DFT results

According to RPBE ΔSCF on r2SCAN+rVV10 geometries, a surface Ir atom (bonded to 9 Ir, and to Co of the adsorbate; 0.1 Å above the adsorbate-free surface's top heavy atom) beside intact adsorbed CoCp2 on bare Ir(111) slab (0.98 nm⁻² coverage) (remark: its lab check passed, but had no case like this; partly dissociated, with a bond stretched by over 18%) has an Ir 4f7/2 binding energy (referenced to the Fermi level, calibrated to one measured line) of 60.37 eV and an Ir 4f7/2 core-level shift with respect to the substrate line of -0.44 eV.